First-principles data

amorphous InGaZnO4 of low density (5.53 g/cm³), Zn atom (bonded to 5 O; 2.46 Å from the defect) at two interstitial H from a split H2 (charge 0; as one H on metal and a hydroxyl; the metals nearest to either H are Zn at 1.6 Å, Ga at 2.4 Å, Zn at 2.5 Å, Ga at 2.6 Å and Zn at 2.7 Å) by HSE06 on r2SCAN geometries (remark: such values missed their lab check; a learned potential made the glass) => ⁶⁷Zn C_Q -16.6 MHz
amorphous gallium zinc oxide with an atomic Ga:Zn ratio of 5:1, Zn atom (bonded to 5 O; to 4 O without the defect; 3.38 Å from the defect) at an O vacancy (charge +2; the missing O was bonded to 2 Ga and 1 Zn; nearest metals Zn at 2.2 Å, Ga at 2.4 Å, Ga at 2.9 Å, Zn at 3.3 Å and Ga at 3.3 Å) by HSE06 on r2SCAN geometries (remark: such values missed their lab check; a learned potential made the glass; includes a lasting rearrangement of the glass) => ⁶⁷Zn C_Q 17.0 MHz
a-InGaZnO (In:Ga:Zn = 2:1:3), Zn atom (bonded to 4 O; 3.21 Å from the defect) at two interstitial H from a split H2 (charge 0; as one H on metal and a hydroxyl; the metals nearest to either H are Zn at 1.7 Å, Zn at 1.8 Å, Zn at 2.2 Å, In at 2.6 Å and In at 2.8 Å) by HSE06 on r2SCAN geometries (remark: such values missed their lab check; a learned potential made the glass) => ⁶⁷Zn C_Q 19.4 MHz
amorphous In-Zn oxide (In:Zn = 1:5), Zn atom (bonded to 4 O; 3.20 Å from the defect) at two interstitial H from a split H2 (charge 0; as one H on metal and a hydroxyl; the metals nearest to either H are Zn at 1.6 Å, Zn at 2.4 Å, Zn at 2.5 Å, In at 2.6 Å and In at 2.7 Å) by LAK on r2SCAN geometries (remark: such values missed their lab check; a learned potential made the glass; includes a lasting rearrangement of the glass) => ⁶⁷Zn C_Q 28.0 MHz
amorphous indium zinc oxide with an atomic In:Zn ratio of 2:1, Zn atom (bonded to 4 O at 1.93 to 2.08 Å), pristine, quenched model 5 by LAK on r2SCAN geometries (remark: such values missed their lab check; a learned potential made the glass) => ⁶⁷Zn C_Q 20.7 MHz
a-InGaZnO (In:Ga:Zn = 2:1:2), Zn atom (neighbours O at 2.03, 2.04, 2.21 and 2.40 Å; H at 1.58 Å; nearest metal Zn at 2.68 Å; 1.58 Å from the defect) at two interstitial H from a split H2 (charge 0; as one H on metal and a hydroxyl; the metals nearest to either H are Zn at 1.6 Å, In at 2.7 Å, In at 2.8 Å, Zn at 2.8 Å and In at 3.1 Å) by HSE06 on r2SCAN geometries (remark: such values missed their lab check; a learned potential made the glass) => ⁶⁷Zn C_Q -32.5 MHz, EFG asymmetry parameter η 0.61
amorphous In-Zn oxide (In:Zn = 1:2), Zn atom (bonded to 4 O; 2.41 Å from the defect) at two interstitial H from a split H2 (charge 0; as one H on metal and a hydroxyl; the metals nearest to either H are Zn at 1.6 Å, Zn at 2.4 Å, Zn at 2.4 Å, Zn at 2.5 Å and In at 2.6 Å) by r2SCAN meta-GGA (remark: such values missed their lab check; a learned potential made the glass) => ⁶⁷Zn C_Q 19.6 MHz, EFG asymmetry parameter η 0.32
a-InGaZnO (In:Ga:Zn = 5:1:6), Zn atom (bonded to 4 O; 2.83 Å from the defect) at an O vacancy holding one H (charge +1; as H on metal; the missing O was bonded to 2 In and 2 Zn; nearest metals Zn at 1.7 Å, In at 2.0 Å, In at 2.6 Å, Zn at 2.8 Å and Zn at 3.0 Å) by LAK on r2SCAN geometries (remark: such values missed their lab check; a learned potential made the glass) => ⁶⁷Zn C_Q 44.3 MHz
amorphous gallium zinc oxide with an atomic Ga:Zn ratio of 1:5, Zn atom (neighbours O at 1.94, 1.94, 2.06, 2.14 and 2.35 Å; nearest metal Zn at 2.95 Å; 2.51 Å from the defect) at interstitial H (charge +1; as a hydroxyl; nearest metals Zn at 2.4 Å, Zn at 2.4 Å, Zn at 2.5 Å, Zn at 2.6 Å and Zn at 2.8 Å) by r2SCAN meta-GGA (remark: such values missed their lab check; a learned potential made the glass; includes a lasting rearrangement of the glass) => ⁶⁷Zn C_Q -25.1 MHz, EFG asymmetry parameter η 0.20
a-InGaZnO (In:Ga:Zn = 3:2:1), Zn atom (bonded to 5 O at 1.96 to 2.27 Å), pristine, quenched model 3 by r2SCAN with semicore states (remark: such values missed their lab check; a learned potential made the glass) => ⁶⁷Zn C_Q -20.4 MHz
amorphous gallium zinc oxide with an atomic Ga:Zn ratio of 1:2, Zn atom (bonded to 4 O; 2.80 Å from the defect) at interstitial H (charge +1; as a hydroxyl; nearest metals Zn at 2.5 Å, Zn at 2.5 Å, Zn at 2.5 Å, Zn at 2.8 Å and Zn at 2.8 Å) by r2SCAN meta-GGA (remark: such values missed their lab check; a learned potential made the glass) => ⁶⁷Zn C_Q -15.9 MHz, EFG asymmetry parameter η 0.42
amorphous gallium zinc oxide with an atomic Ga:Zn ratio of 1:1, Zn atom (bonded to 4 O; 3.87 Å from the defect) at an O vacancy holding one H (charge -1; as H on metal; the missing O was bonded to 2 Ga and 1 Zn; nearest metals Ga at 1.9 Å, Zn at 2.1 Å, Ga at 2.6 Å, Zn at 3.0 Å and Zn at 3.1 Å) by HSE06 on r2SCAN geometries (remark: such values missed their lab check; a learned potential made the glass; metals trap two of the electrons) => ⁶⁷Zn C_Q 32.9 MHz